Simulation summary

HSE gives TaNbGe in No. 62 (remark: doubtful: it includes the strain energy of another functional's geometry) an E_form of -0.5 eV per atom. vdW-DF3-opt2 predicts that Sn2Ge7Si3 in No. 8 (remark: doubtful: it includes the strain energy of another functional's geometry) has an E_form of 0.1 eV per atom. HSE gives Mo2SeTe3 in C2/m (remark: doubtful: it includes the strain energy of another functional's geometry) an E_form of -0.4 eV per atom. r²SCAN gives a two-dimensional (2D) nanosheet of BiSbSTe2 an E_form of -0.2 eV per atom.